Simulation summary

| formula | space group | system | functional | electronic density of states near the Fermi level (within about 0.4 eV) [states/eV per atom] |
|---|---|---|---|---|
| Hf2RuZn | P4/mmm | neutral Zn on the Ru site (Zn_{Ru}), 32-atom cell | r2SCAN | 0.376 |